Calculated properties

Compound  System  Functional  Remark  Result
amorphous In2O3  reaction In-O + H2 → In-H + H-O of one molecule with one In-O bond, at one 2.13 Å bond picked for a low transition state, with the attacked In bonded to 5 O, and the leaving O to 4 In at angles of 102°, 112° and 141° to the bond, in the product  r2SCAN+rVV10  a learned potential made the glass; other bonds change too; reducing the cations instead may be far more favourable  distance between the attacked In and the leaving O 3.46 Å; interatomic distance from the attacked In center to the attacking H of the reacting molecule 1.90 Å; attacking hydrogen–transferred hydrogen separation 1.20 Å; distance between the leaving-group oxygen and the transferring hydrogen 1.02 Å
InGaZnO4 (amorphous)  reaction In-O + NH3 → In-NH2 + H-O of one molecule with one In-O bond, at one 2.12 Å In–O bond chosen for a low-energy transition state, attacked In bonded to 6 O, leaving O bonded to 1 Zn and 2 In at 116° and 138° to that bond, in the product  r2SCAN+rVV10  a learned potential made the glass; other bonds change too  distance between the attacked In and the leaving O 2.84 Å; distance of the molecule's nitrogen atom from the attacked indium atom 2.19 Å; separation between the incoming molecule's N and the transferred H 1.86 Å; distance between the leaving-group oxygen and the transferring hydrogen 0.97 Å